First-principles data

| compound | symmetry | theory | result |
|---|---|---|---|
| TlCuPdF₅ | Imma, No. 74 | r2SCAN+U | distance to the convex hull 19 meV/atom; volumetric mass density 6.29 g cm⁻³; E_form (SOC) -1.718 eV/atom |
| Cd2AsCl | Pmma | r2SCAN meta-GGA | r²SCAN bandgap excluding SOC 1.28 eV |
| Rh₃InAl₂ | P4/mmm, No. 123 | r2SCAN meta-GGA | V_zz(In) -5.25 ×10²¹ V/m²; η_Q(In) 0.00; abs(C_Q) for In 98.0 MHz; highest In NQR frequency 16.3 MHz; V_zz(Al) -0.09 ×10²¹ V/m²; η_Q(Al) 0.00 |
| TiTa₂Ir | P4₂/mmc, No. 131 | r2SCAN meta-GGA | Ti 3d contribution to N(E_F) in states per eV per Ti atom 0.62; Ta 5d contribution to N(E_F) in states per eV per Ta atom 0.51; Ir 5d contribution to N(E_F) in states per eV per Ir atom 0.30 |
| SrRhGa2 | Pnma | r2SCAN meta-GGA | hyperbolic bandwidth 0.00 eV; average interband ε₂ between 800 and 2500 nm 32 |
| Na₃SmSc₂Te₆ | C2/m, No. 12 | r2SCAN+rVV10 | m_e*[010] 0.51 m_e; electron effective mass at 3° from the a axis 0.52 m_e; electron effective mass at 3° from the normal to the ab plane 0.89 m_e |
| Al2SbP | I-42d | HSE06 hybrid DFT | calculated bandgap energy 1.79 eV |
| GaMo4Te4S4 | F-43m | r2SCAN meta-GGA | distance to the convex hull 0.0 meV/atom; E_coh per atom 4.21 eV/atom; volumetric mass density 5.99 g cm⁻³; E_form (SOC) -0.643 eV/atom |
| LaYCr2C3 | Cm | r2SCAN meta-GGA | volume per atom 14.4 Å^3/atom |
| TiCoRuAl | F4̄3m, No. 216 | HSE06 hybrid DFT | calculated smallest valence-to-conduction band separation at the same k-point 0.82 eV; calculated electronic band gap E_g with SOC included 0.80 eV; calculated smallest direct gap including spin–orbit coupling (SOC) 0.80 eV |
| Sc3Rh2Si3 | Cmcm | r2SCAN meta-GGA | C44 79.5 GPa; C55 81.9 GPa; C66 94.6 GPa |
| Rb₂NaCu₂Cl₆ | C2/m, No. 12 | r2SCAN+rVV10 | minimum copper–chlorine bond distance d_min 2.18 Å; minimum sodium–chlorine bond distance d_min 2.73 Å; minimum rubidium–chlorine bond distance d_min 3.27 Å |
| AcMo₃(BO₃)₄ | R32, No. 155 | r2SCAN+U shifted to the HSE06 gap | n(0) 1.96; ε_inf 3.83; index of refraction n for 589 nm light 2.00; optical birefringence (λ → ∞) 0.075; birefringence Δn at 589 nm 0.081; V-number 31 |
| Ti4CNS2 | P-3m1 | r2SCAN meta-GGA | ε_2 at 3 eV excluding the intraband (Drude) term 9.5; ε_2 at 5 eV excluding the intraband (Drude) term 10 |
| Li₂V₆O₁₃ | C2/m, No. 12 | r2SCAN+U | ΔE_f -2.43 eV/atom |
| Ca₄PdCu₃ | Pmm2, No. 25 | r2SCAN meta-GGA | unscreened Drude ħω_p 4.14 eV; lowest bare plasma energy over all polarisations 2.99 eV; energy of the lowest plasmon mode 8.91 eV; LSPR quality factor −ε′/ε″ (λ = 633 nm) 0.70; solar absorptance α_s (opaque) 36 %; light transmittance τ_v of a 10 nm layer 41 % |
| Y3AgSnSe7 | P63 | r2SCAN meta-GGA | distance to the convex hull 46 meV/atom; E_coh per atom 4.47 eV/atom; volumetric mass density 5.85 g cm⁻³; E_form (SOC) -1.452 eV/atom |
| Ti₃CO₂ | Fddd, No. 70 | r2SCAN meta-GGA | D(E_F) 0.40 per eV per atom |
| Ba₂SrZn₂P₄ | C2/m, No. 12 | r2SCAN+rVV10 | first-neighbor distance r(P–P) 2.26 Å; minimum zinc–phosphorus bond distance d_min 2.49 Å; minimum strontium–phosphorus bond distance d_min 3.02 Å; minimum barium–phosphorus bond distance d_min 3.27 Å |
| K₂Bi₂US₆ | C2/m, No. 12 | r2SCAN+rVV10 | hole mass along the a-axis 6.5 m_e; hole effective mass m_h* normal to the (001) plane 38 m_e |
| LaYAl3 | Cmcm | r2SCAN meta-GGA | L* 74; CIELAB a* 2; CIE 1976 b* coordinate -2; chroma in the CIE L*a*b* colour space 3 |
| LiRh₃Cd₄ | I4/mmm, No. 139 | r2SCAN meta-GGA | hyperbolic bandwidth 0.00 eV; average interband ε₂ between 800 and 2500 nm 28 |
| WSiO5 | C2/c | r2SCAN meta-GGA | average electron effective mass 1.20 m_e |
| YNi₄Ge | Cmmm, No. 65 | r2SCAN meta-GGA | C11 242 GPa; C12 105 GPa; C13 107 GPa; C22 271 GPa; C23 111 GPa; C33 302 GPa |